Computed values

1. KV₂AsO₈ (C2/m, #12): r2SCAN shifted to the HSE06 gap n(0) 1.90, high-frequency dielectric constant ε_∞ 3.59, index of refraction at 589 nm 1.94, optical anisotropy Δn in the long-wavelength limit 0.099, Δn(589 nm) 0.103, Abbe number (ν_d) 25
2. K₂Sc₂ZrTe₆ (C2/m, #12): r2SCAN+rVV10 shifted to the HSE06 gap n(0) 2.89, high-frequency dielectric constant ε_∞ 8.36, index of refraction at 589 nm 3.46, optical anisotropy Δn in the long-wavelength limit 0.516, Δn(589 nm) 0.700, direct optical absorption onset E_onset at 1 μm⁻¹ 1.55 eV
3. LaAg₂O₄ (C2/c, #15): r2SCAN shifted to the HSE06 gap n(0) 2.68, high-frequency dielectric constant ε_∞ 7.20, index of refraction at 589 nm 2.43, optical anisotropy Δn in the long-wavelength limit 0.378, Δn(589 nm) 0.725, direct optical absorption onset E_onset at 1 μm⁻¹ 1.71 eV
4. C7H8Br2Pd (Pnma): r2SCAN+rVV10 shifted to the HSE06 gap n(0) 1.97, high-frequency dielectric constant ε_∞ 3.90, index of refraction at 589 nm 2.06, optical anisotropy Δn in the long-wavelength limit 0.258, Δn(589 nm) 0.323, Abbe number (ν_d) 13
5. Cs₂MnPdBr₆ (Fm3̄m, #225): r2SCAN+U+rVV10 shifted to the HSE06 gap n(0) 2.30, high-frequency dielectric constant ε_∞ 5.30, index of refraction at 589 nm 3.76, direct optical absorption onset E_onset at 1 μm⁻¹ 1.86 eV, calculated absorption onset relative to the band gap 0.83 eV, direct optical absorption onset E_onset at 10 μm⁻¹ 2.04 eV
6. Cs₄HSeCl (I4mm, #107): r2SCAN+rVV10 shifted to the HSE06 gap n(0) 1.81, high-frequency dielectric constant ε_∞ 3.28, index of refraction at 589 nm 1.88, optical anisotropy Δn in the long-wavelength limit 0.003, Δn(589 nm) 0.009, Abbe number (ν_d) 14
7. Cs4CdBi2 (R-3m): r2SCAN shifted to the HSE06 gap + SOC n(0) 2.54, high-frequency dielectric constant ε_∞ 6.44, index of refraction at 589 nm 3.28, optical anisotropy Δn in the long-wavelength limit 0.604, Δn(589 nm) 1.509, direct optical absorption onset E_onset at 1 μm⁻¹ 1.39 eV
8. Zn₄MnTe₅ (P3m1, #156): r2SCAN+rVV10 shifted to the HSE06 gap n(0) 2.66, high-frequency dielectric constant ε_∞ 7.09, index of refraction at 589 nm 2.91, optical anisotropy Δn in the long-wavelength limit 0.022, Δn(589 nm) 0.030, direct optical absorption onset E_onset at 1 μm⁻¹ 2.53 eV
9. KLiWO₄ (lithium potassium tungstate) (Cc, #9): r2SCAN shifted to the HSE06 gap n(0) 1.69, high-frequency dielectric constant ε_∞ 2.85, index of refraction at 589 nm 1.71, optical anisotropy Δn in the long-wavelength limit 0.004, Δn(589 nm) 0.004, Abbe number (ν_d) 41
10. Ca2RhNbO6 (P21/c): r2SCAN shifted to the HSE06 gap n(0) 2.34, high-frequency dielectric constant ε_∞ 5.47, index of refraction at 589 nm 2.46, optical anisotropy Δn in the long-wavelength limit 0.038, Δn(589 nm) 0.051, direct optical absorption onset E_onset at 1 μm⁻¹ 2.87 eV
11. PuH2Br6 (C2/c): r2SCAN+rVV10 shifted to the HSE06 gap n(0) 2.01, high-frequency dielectric constant ε_∞ 4.05, index of refraction at 589 nm 2.24, optical anisotropy Δn in the long-wavelength limit 0.149, Δn(589 nm) 0.267, direct optical absorption onset E_onset at 1 μm⁻¹ 1.69 eV
12. Na₃CoH₆ (Pnma, #62): r2SCAN shifted to the HSE06 gap n(0) 1.71, high-frequency dielectric constant ε_∞ 2.91, index of refraction at 589 nm 1.74, optical anisotropy Δn in the long-wavelength limit 0.015, Δn(589 nm) 0.018, Abbe number (ν_d) 31
13. ZnSnSbP (Cc): r2SCAN+rVV10 shifted to the HSE06 gap n(0) 3.61, high-frequency dielectric constant ε_∞ 13.0, index of refraction at 589 nm 4.52, optical anisotropy Δn in the long-wavelength limit 0.311, Δn(589 nm) 0.459, direct optical absorption onset E_onset at 1 μm⁻¹ 1.11 eV
14. CoTaNbO₆ (P4₂nm, #102): r2SCAN+U shifted to the HSE06 gap n(0) 2.30, high-frequency dielectric constant ε_∞ 5.27, index of refraction at 589 nm 2.39, optical anisotropy Δn in the long-wavelength limit 0.070, Δn(589 nm) 0.065, Abbe number (ν_d) 17
15. BaCuSiTe₃ (Pc, #7): r2SCAN+rVV10 shifted to the HSE06 gap n(0) 2.83, high-frequency dielectric constant ε_∞ 7.98, index of refraction at 589 nm 3.26, optical anisotropy Δn in the long-wavelength limit 0.212, Δn(589 nm) 0.424, direct optical absorption onset E_onset at 1 μm⁻¹ 2.33 eV
16. Hg₂MoO₃(SeO₃) (Pbcm, #57): r2SCAN shifted to the HSE06 gap n(0) 2.29, high-frequency dielectric constant ε_∞ 5.24, index of refraction at 589 nm 2.43, optical anisotropy Δn in the long-wavelength limit 0.197, Δn(589 nm) 0.293, Abbe number (ν_d) 10